First-principles data

When Nd2RhSi3 (P6/mmm) is calculated with r²SCAN, the mean Bader basin volume (Nd) is 19.7 Å³, the mean Bader basin volume (Rh) is 23.6 Å³ and the mean Bader basin volume (Si) is 20.3 Å³.